Simulation summary

DFT-r2SCAN predicts that BaIr2P2 (I4/mmm) has a magnetic moment per atom of 0.00 μB/atom. r2SCAN+rVV10 predicts that zincblende boron bismuthide has a magnetic moment per atom of 0.00 μB/atom.